First-principles data

| Crystal | System | Method | Remark | Result |
|---|---|---|---|---|
| SiMe4 adsorbed on bare hexagonal La2O3(0001) | coverage 0.83 per nm², intact | r²SCAN+rVV10 | - | net Bader charge of the adsorbate -0.01 e; ΔE_vac on adsorption -0.19 eV |
| phenol adsorbed on bare Si(100), with buckled dimers (p(2×2)) | coverage 0.85 per nm², intact | r²SCAN+rVV10 | some Bader basins are ill defined | net Bader charge of the adsorbate -2.33 e |
| Ru(tmm)(CO) adsorbed on Al/Ru-terminated RuAl(110) | tmm: trimethylenemethane | rev-vdW-DF2 | - | net Bader charge of the adsorbate -1.14 e; work function change upon adsorption at one adsorbate per 1.01 nm² -0.37 eV; highest harmonic vibrational frequency of the adsorbate 3068 cm⁻¹ |
| SiHI2 on the CH2CHCH2-modified CoSi2(111) slab (silicon termination, initial CH2CHCH2 surface density 6.3 per nm²) | 1.12 nm² cell | rev-vdW-DF2 | the surface itself rearranges; only a state on top of the layer, and a chemisorbed one may have been missed; the search may have missed a lower arrangement of the layer | net Bader charge of the adsorbate -0.14 e; adsorbate-induced work function change 0.73 eV; highest harmonic vibrational frequency of the adsorbate 2036 cm⁻¹ |
| Ni(CH2CHCH2)Cp adsorbed on Ni-terminated δ-Ni2Si(100) (axes b < a < c) precovered with 7.6 H per nm² | 1.05 nm² cell | rev-vdW-DF2 | - | net Bader charge of the adsorbate -0.46 e; adsorbate-induced work function change -1.28 eV; highest harmonic vibrational frequency of the adsorbate 3119 cm⁻¹ |
| CH3CH2OH adsorbed on Rh(111) precovered with 1.9 (Cp) per nm² | 1.57 nm² cell | rev-vdW-DF2 | - | net Bader charge of the adsorbate -0.01 e; adsorbate-induced work function change -0.22 eV; highest harmonic vibrational frequency of the adsorbate 3373 cm⁻¹ |
| CC(O)CCHO adsorbate on Ir(100) | - | rev-vdW-DF2 | - | net Bader charge of the adsorbate -0.94 e; work function change upon adsorption at one adsorbate per 1.19 nm² 0.17 eV; highest harmonic vibrational frequency of the adsorbate 3047 cm⁻¹ |
| SiH4 adsorbed on Si-terminated tetragonal MoSi2(112) precovered with 2.4 (CH3)3CN per nm² | 1.65 nm² cell | rev-vdW-DF2 | - | net Bader charge of the adsorbate 0.00 e; adsorbate-induced work function change 0.05 eV; highest harmonic vibrational frequency of the adsorbate 2175 cm⁻¹ |
| SiH2I adsorbed on Si-terminated MnP-type RhSi(011) (axes b < a < c) precovered with 4.4 PF3 per nm² | 1.58 nm² cell | rev-vdW-DF2 | - | net Bader charge of the adsorbate -0.05 e; adsorbate-induced work function change -0.07 eV; highest harmonic vibrational frequency of the adsorbate 2078 cm⁻¹ |
| atomic I adsorbed on Ni/Si-terminated NiSi(111) precovered with 1.7 CH2CHCH2 per nm² | 1.16 nm² cell | rev-vdW-DF2 | - | net Bader charge of the adsorbate -0.47 e; adsorbate-induced work function change 0.19 eV; highest harmonic vibrational frequency of the adsorbate 127 cm⁻¹ |
| SiMe3(NMe2) adsorbed on Cu(100), with half a layer of Cl in fourfold hollows (c(2×2)) | coverage 0.99 per nm², intact | r²SCAN+rVV10 | - | net Bader charge of the adsorbate 0.12 e; work function shift upon adsorption -0.53 eV |
| NO on α-cristobalite SiO2(101) with 4.9 F/nm² | coverage 0.61 per nm², intact | r²SCAN+rVV10 | - | net Bader charge of the adsorbate 0.01 e; ΔE_vac on adsorption -0.06 eV; size of the Hirshfeld-partitioned spin moment on the adsorbed species 0.97 Bohr magnetons |